Calculated properties

We ran optB88-vdW//rev-vdW-DF2 on the elementary step CH<sub>3</sub>CH(CH<sub>3</sub>)OH* ⟶ CH<sub>3</sub>C(CH<sub>3</sub>)OH* + H* on a Ru(0001) surface precovered with 2,3-dimethylbutadiene at 1.3 nm⁻² (1.59 nm² cell, dmbd: 2,3-dimethylbutadiene) (remark: the same calculation in rev-vdW-DF2 missed its lab check on clean surfaces' barriers; the clean surface's cell may differ in width) and found that its transition-state destabilization relative to the clean surface, both energies referenced to the gas (positive = less stable) is 0.00 eV.